1. otherwise hydrogen-terminated Ge(110) surface, band of the rock of GeH3 bonded to Ge (2 modes per cell) at the reacting site after the step GeH4(g) → GeH3* + H* (at two bonded surface atoms (bare Ge and bare Ge)), 1.4 nm² supercell: PBEsol (remark: the product may have lower forms) intensity-weighted ⟨ν̃_harm⟩ 434 1/cm
2. α-cristobalite SiO2(101) with 4.9 single silanols per nm², band of the rock of CH3 bonded to Si (the higher in wavenumber of 2 such; 2 modes per cell) at the reacting site after the step O-H* + SiMe2(NMe2)2 → O-SiMe2(NMe2)* + HNMe2, 1.6 nm² cell: rev-vdW-DF2 (remark: such values missed their lab check in r2SCAN+rVV10; the product may have lower forms) intensity-weighted ⟨ν̃_harm⟩ 827 1/cm
3. bare Si(100), with buckled dimers (p(2×2)), band of the antisymmetric Si-C stretch of CH3 bonded to Si (mixed with the rock of CH3 bonded to Si; one mode per cell) at the reacting site after the step SiMe3(NMe2) → SiMe3* + NMe2*, 1.2 nm² cell: PBEsol (remark: the product may have lower forms) vibrational frequency in the harmonic approximation 667 1/cm
4. (0001)-oriented β-Si₃N₄ with 6.0 NH₂ and 6.0 NH surface species per nm², band of the wag of CH2 bonded to C and N (mixed with the umbrella of CH3 bonded to C; 2 modes per cell) at the reacting site after the step N-H* + Hf(NEtMe)4 → N-Hf(NEtMe)3* + HNEtMe, 1.5 nm² supercell: r²SCAN+rVV10 (remark: such values missed their lab check in r2SCAN+rVV10; the product may have lower forms) intensity-weighted ⟨ν̃_harm⟩ 1384 1/cm
5. bare AlN(10-10), gain peak (mostly the antisymmetric deformation of CH3 bonded to N; the lower in wavenumber of 2 such) in the infrared difference spectrum (after less before, reacting groups only, field normal to the surface, 20 cm-1 line width) of the step SiMe3(NMe2) → SiMe3* + NMe2*, 0.9 nm² supercell: r²SCAN+rVV10 (remark: the product may have lower forms) vibrational frequency in the harmonic approximation 1428 1/cm
6. hydroxylated α-Al₂O₃(0001) (15.3 bridging OH/nm²), gain peak (mostly the O-H stretch of hydrogen-bonded OH bonded to two Al and Mo; the higher in wavenumber of 2 such) in the infrared difference spectrum (after less before, reacting groups only, field normal to the surface, 20 cm-1 line width) of the step O-H* + MoOCl4 → O-MoOCl3* + HCl, 1.4 nm² supercell: r²SCAN+rVV10 (remark: such values missed their lab check in r2SCAN+rVV10; the product may have lower forms) vibrational frequency in the harmonic approximation 3559 1/cm
7. GaN, complex formed by lithium at the gallium position and lithium in an interstitial position, charge -1, Cs symmetry, local vibrational mode: the 2nd highest of 9 found about its light atoms, mainly a stretch of N-Li: HSE06 at r²SCAN's lattice (remark: further local modes may be missing; may lie within the host's longitudinal optical band) vibrational frequency in the harmonic approximation 774 1/cm
8. m-HfO₂, complex formed by zirconium at the hafnium position and nitrogen in an interstitial position, charge +3, C1 symmetry, local vibrational mode: the highest of 2: RPBE at r²SCAN's lattice (remark: its lab check passed, but had no case like this; the structure may be metastable in r2SCAN) harmonic frequency calculated in the 96-atom host supercell with one k-point 998 1/cm